Simulation summary

We ran PBEsol on the (11-20) surface of Cd3S2Se (space group P-3m1) (3.9 Å film) and found that its calculated energy gap is 0.98 eV.
We ran MACE-MPA-0 (machine-learned potential) on Al1 Ga2 N1 P2 (space group P3m1, #156) and found that its ΔHf is -0.33 eV atom⁻¹.
When K4SeS (space group P4/mmm) is calculated with PET-OMat-S+D3(BJ) (machine-learned potential), the cell volume per atom is 34.8 Å³ per atom.
When the Ir1 Mn3(0001) surface (space group P63/mmc, #194) (film 4.0 angstroms in thickness) is calculated with PBE (remark: doubtful), the electronic density of states near the Fermi level (within about 0.2 eV) is 1.216 states/eV per atom.
We ran PBE on As1 O8 P1 V2 (space group Amm2, #38) and found that its maximum atom-resolved spin moment is 1.806 μ_B and its E_mix (ref. PVO4 and AsVO4, both Cmcm) is 6.884 meV atom⁻¹.
We ran EAM (force field) on Mo2Au (space group P-3m1) (remark: doubtful: the cell and its end members may not have kept one structure) and found that its mixing enthalpy (reference states: Mo and Au, both in space group Im-3m) is 223.4 meV atom⁻¹.
We ran PBEsol+D3(BJ) on a sheet of Cd2SbPS6 (space group Cm) (2 layers) (remark: doubtful) and found that its ionization potential (IP) is 5.97 eV.
When the wurtzite Si0.5Ge0.5(11-20) surface (space group P63mc, #186) (hydrogen-terminated film, 7.9 Å thick) is calculated with r2SCAN, the ionization potential (IP) is 4.90 eV.
We ran GW (G0W0 from PBE) on Al4 As2 P1 Sb1 (space group I-4, #82) and found that its calculated energy gap is 1.68 eV.
We ran PBEsol on ordered Sc0.6In0.4N (space group C2/m, #12) and found that its unit-cell edge length a is 10.58 Å, its unit-cell parameter b is 3.232 Å, its cell parameter along the c axis is 7.884 Å, its crystal density is 6.139 g/cm³, its mean nearest-neighbour (NN) spacing is 2.235 Å and its angle between the a and c axes of the conventional cell is 119.4 degrees.
When the (111) surface of awaruite (Ni3Fe) (film 8.1 angstroms in thickness) is calculated with LDA (remark: doubtful), the spin polarisation near the Fermi level is -66.30 %.
When Mo1 O9 W2 (space group P-3m1, #164) is calculated with RPBE, the Γ-point frequency of the computational cell's topmost phonon branch is 997.8 cm⁻¹.
We ran PBE0@PBE on the ordered Cd0.5Zn0.5Te(100) surface (space group Pmn21, #31) (film 4.5 angstroms in thickness) and found that its ionization potential (IP) is 6.47 eV.
When a neutral Al-on-Ga antisite defect (site 1 of 3) in ordered Ga0.5Al0.5N (space group Cm, #8) (vs. pure elements, 48 atoms/cell) is calculated with MACE-MPA-0 (machine-learned potential), the defect formation enthalpy ΔHf is -1.86 eV.
We ran PBE+rVV10L on C1 N1 Ti3 W1 (space group C2, #5) and found that its electronic density of states near the Fermi level (within about 0.4 eV) is 0.513 states/eV per atom.
When Cd1 Hg1 S1 Se1 (space group P3m1, #156) is calculated with LDA (remark: doubtful), the single-crystal elastic constant C44 is 13.14 GPa, the isotropic Poisson ratio (VRH) is 0.390, the longitudinal sound speed in the polycrystalline material is 3.503 km/s, the transverse elastic wave velocity in the polycrystal is 1.489 km/s and the elastic Debye temperature θD is 169.3 K.